- monoclinic HfO2 (P21/c), Mo on Hf's site, charge -2, spin 1, about C1 symmetry, nucleus: Hf with 7 O at 2.03 to 2.25 Å, 3.16 Å from the atom with the most spin: PBEsol on HSE06 geometries (remark: this charge is never the stable one) spin density integrated over the atom's Voronoi cell -0.001 electrons